First-principles data

Crystal  System  Functional  Remark  Activation energy for long-range migration out of the deepest trap site, charge +2 [eV]
an O vacancy in amorphous InGaZnO4 of low density (5.24 g/cm³)  168-atom sample no. 5  HSE06 (relaxed in HSE06)  a learned potential made the glass; not checked against measurements; the highest saddle's energy is only estimated; corrected for the glass's own relaxation  2.12